wurtzite AlN, temperature: 300, grain: 20, mass of: Al, mass: 63.2 / Boltzmann equation in r²SCAN+rVV10, with Al's mass set to 63.2 / average lattice thermal conductivity at 300 K for a grain size of 20 nm (BTE, r2SCAN, atomic mass of one element modified): 25.46 W/m-K
Lu2Sn2O7 (Fd-3m), temperature: 300, grain: 20, mass of: Lu, mass: 138.9 / Boltzmann equation in r²SCAN, with Lu's mass set to 138.9 / average lattice thermal conductivity at 300 K for a grain size of 20 nm (BTE, r2SCAN, atomic mass of one element modified): 1.47 W/m-K
orthorhombic ZnSiN2 (Pna21), temperature: 300, grain: 20, mass of: Zn, mass: 28.0 / Boltzmann equation in r²SCAN, with Zn's mass set to 28 / average lattice thermal conductivity at 300 K for a grain size of 20 nm (BTE, r2SCAN, atomic mass of one element modified): 8.75 W/m-K
TiGe2O6 (P4_2/mnm, #136), temperature: 300, grain: 20, mass of: Ti, mass: 54.9 / Boltzmann equation in r²SCAN, with Ti's mass set to 54.9 / average lattice thermal conductivity at 300 K for a grain size of 20 nm (BTE, r2SCAN, atomic mass of one element modified): 7.03 W/m-K
ZnGa2SiN4 (I-42m), temperature: 300, grain: 20, mass of: Si, mass: 72.6 / Boltzmann equation in r²SCAN, with Si's mass set to 72.6 / average lattice thermal conductivity at 300 K for a grain size of 20 nm (BTE, r2SCAN, atomic mass of one element modified): 10.15 W/m-K
AlAsO4 (Cmmm, #65), temperature: 300, grain: 20, mass of: As, mass: 27.0 / Boltzmann equation in r²SCAN, with As's mass set to 27 / average lattice thermal conductivity at 300 K for a grain size of 20 nm (BTE, r2SCAN, atomic mass of one element modified): 19.11 W/m-K
Ba2AlNbO6 (Fm-3m), temperature: 300, grain: 20, mass of: Ba, mass: 87.6 / Boltzmann equation in r²SCAN, with Ba's mass set to 87.6 / average lattice thermal conductivity at 300 K for a grain size of 20 nm (BTE, r2SCAN, atomic mass of one element modified): 4.13 W/m-K
ordered ZnGe0.5Si0.5N2 (P2_1, #4), temperature: 300, grain: 20, mass of: Si, mass: 72.6 / Boltzmann equation in r²SCAN, with Si's mass set to 72.6 / average lattice thermal conductivity at 300 K for a grain size of 20 nm (BTE, r2SCAN, atomic mass of one element modified): 6.16 W/m-K
AlC2P (I-42d), temperature: 300, grain: 20, mass of: Al, mass: 10.8 / Boltzmann equation in r²SCAN, with Al's mass set to 10.8 / average lattice thermal conductivity at 300 K for a grain size of 20 nm (BTE, r2SCAN, atomic mass of one element modified): 27.35 W/m-K
scandium rhodium oxide (ScRhO3) (R3c, #161), temperature: 300, grain: 20, mass of: Sc, mass: 102.9 / Boltzmann equation in r²SCAN, with Sc's mass set to 102.9 / average lattice thermal conductivity at 300 K for a grain size of 20 nm (BTE, r2SCAN, atomic mass of one element modified): 5.89 W/m-K
chalcopyrite MgSiN2 (I-42d), temperature: 300, grain: 20, mass of: Si, mass: 72.6 / Boltzmann equation in r²SCAN+rVV10, with Si's mass set to 72.6 / average lattice thermal conductivity at 300 K for a grain size of 20 nm (BTE, r2SCAN, atomic mass of one element modified): 13.35 W/m-K
CuAu-ordered Ga0.5Al0.5N, temperature: 300, grain: 20, mass of: Ga, mass: 27.0 / Boltzmann equation in r²SCAN, with Ga's mass set to 27 / average lattice thermal conductivity at 300 K for a grain size of 20 nm (BTE, r2SCAN, atomic mass of one element modified): 31.81 W/m-K